DFT results

We ran MACE-MPA-0 (machine-learned potential) on the neutral copper vacancy in sulvanite NbCu3S4 (vs. pure elements, 32 atoms/cell) and found that its energy of formation is 0.59 eV.

When the neutral magnesium vacancy in Ta2MgO6 (P42/mnm) (vs. pure elements, 36 atoms/cell) is calculated with SCAN (remark: doubtful: it includes the strain energy of another functional's geometry), the energy of formation is 9.96 eV.

We ran optB88-vdW on a neutral tin-on-selenium antisite in Pt2SnSe6 (R-3) (vs. pure elements, 36 atoms/cell) (remark: doubtful: it includes the strain energy of another functional's geometry) and found that its energy of formation is 0.84 eV.

When neutral interstitial selenium in MoWSe4 (C2/m) (vs. pure elements, 24 atoms/cell) is calculated with r²SCAN+rVV10 (remark: doubtful: the cells may differ in a second way, such as a distortion that only some of them made, so their differences needn't come from the stated change), the energy of formation is 3.28 eV.